According to SCAN, RhAgCd$_{2}$ (Fm$\bar{3}$m, cubic) has an electronic DOS in a window of about ±0.2 eV centered on the Fermi energy of 0.431 states/eV per atom and a mean Fermi velocity ⟨v$_{F}$⟩ of 7.590 10⁵ m/s.
At the DFT (LDA) level, Ru$_{7}$Co (Amm2, orthorhombic) (uniaxially strained by +1% along [001]) shows an electronic DOS in a window of about ±0.2 eV centered on the Fermi energy of 0.948 states/eV per atom.
At the DFT (LDA) level, W$_{2}$HfCN$_{2}$ (I4/mmm, tetragonal) shows an electronic DOS in a window of about ±0.2 eV centered on the Fermi energy of 0.472 states/eV per atom.
At the vdW-DF-C09 level, PdNiAg$_{2}$Sn$_{4}$ (P$\bar{3}$m1, trigonal) shows an electronic DOS in a window of about ±0.2 eV centered on the Fermi energy of 0.410 states/eV per atom.
At the DFT-PBE level, CoIn$_{3}$ (P6$_{3}$/mmc, hexagonal) (remark: doubtful) shows an electronic DOS in a window of about ±0.2 eV centered on the Fermi energy of 0.766 states/eV per atom.
According to DFT-PBEsol, ordered Hg$_{0.5}$Zn$_{0.5}$Al$_{3}$ (P4/mmm, tetragonal) ((110)-plane biaxial strain: -1.2%) has an electronic DOS in a window of about ±0.2 eV centered on the Fermi energy of 0.365 states/eV per atom and a mean in-plane stress σ$_{∥}$ (positive = tensile) of -1.803 GPa.
According to DFT-PBE, RuIrCo (Imm2) (-2.4% uniaxial strain along [001]) has an electronic DOS in a window of about ±0.2 eV centered on the Fermi energy of 1.130 states/eV per atom, a mean Fermi velocity ⟨v$_{F}$⟩ of 3.877 10⁵ m/s, a spin polarisation in the vicinity of the Fermi level of -19.44 %, a largest on-site spin moment of 0.913 μB, an E$_{strained}$ − E$_{unstrained}$ of 12.28 meV atom⁻¹ and an axial stress under uniaxial loading (tensile positive) of -12.77 GPa.
According to DFT-PBE, LiAl (P4/mmm, tetragonal) has an electronic DOS in a window of about ±0.2 eV centered on the Fermi energy of 0.259 states/eV per atom and a mean Fermi velocity ⟨v$_{F}$⟩ of 10.93 10⁵ m/s.